Calculated properties

Q: What does HSE06 on r²SCAN geometries give for a Ga atom (bonded to 4 O; 2.69 Å from the defect) at interstitial H (charge -1; as H on metal; nearest metals Zn at 1.6 Å, Zn at 1.6 Å, Ga at 2.7 Å, Ga at 3.0 Å and Ga at 3.4 Å) in amorphous Ga-Zn mixed oxide with a molar Ga-to-Zn ratio of 1:1 (remark: such values missed their lab check; a learned potential made the glass; usually not the lowest form at this charge; includes a lasting rearrangement of the glass)?
A: The quadrupole coupling C_Q of ⁷¹Ga is 13.5 MHz.

Q: What does LAK on r²SCAN geometries give for a Ga atom (bonded to 4 O; 3.44 Å from the defect) at an O vacancy holding two H (charge +2; as one H on metal and a hydroxyl; the missing O was bonded to 2 Ga and 2 Zn; nearest metals Ga at 1.7 Å, Ga at 2.3 Å, Zn at 2.4 Å, Zn at 2.5 Å and Ga at 3.5 Å) in amorphous Ga-Zn mixed oxide with a molar Ga-to-Zn ratio of 2:1 (remark: such values missed their lab check; a learned potential made the glass)?
A: The quadrupole coupling C_Q of ⁷¹Ga is 22.6 MHz.

Task: estimate the r2SCAN result for a Ga atom (bonded to 4 O; 3.90 Å from the defect) at interstitial H (charge -1; as a hydroxyl; nearest metals Ga at 2.4 Å, In at 2.6 Å, Ga at 2.6 Å, Ga at 2.9 Å and In at 3.2 Å) in amorphous In-Ga mixed oxide with a molar In-to-Ga ratio of 1:5 (remark: such values missed their lab check; a learned potential made the glass; metals trap two of the electrons, and in HSE06 such forms are almost never as stable as charge +1; includes a lasting rearrangement of the glass).
Answer: quadrupole coupling C_Q of ⁷¹Ga -15.1 MHz and field-gradient asymmetry η 0.64

Q: What does LAK on r²SCAN geometries give for a Ga atom (bonded to 4 O; 2.98 Å from the defect) at an O vacancy holding one H (charge +1; as H on metal; the missing O was bonded to 2 In and 1 Ga; nearest metals Ga at 1.9 Å, In at 2.7 Å, Ga at 3.0 Å, Ga at 3.2 Å and In at 3.2 Å) in amorphous In-Ga mixed oxide with a molar In-to-Ga ratio of 1:2 (remark: such values missed their lab check; a learned potential made the glass)?
A: The quadrupole coupling C_Q of ⁷¹Ga is 23.7 MHz.